Simulation summary

According to r2SCAN+U, C2 Mg1 Mn1 O6 [R-3] has a net magnetic moment μ of 0.0 Bohr magnetons per atom.

According to DFT (r2SCAN), Ca1 Cd1 F4 [I4_1/amd] has a density of 4.78 g/cm3, a decomposition energy (negative if stable) of 2 meV/atom and an E_coh per atom of 4.48 eV atom⁻¹.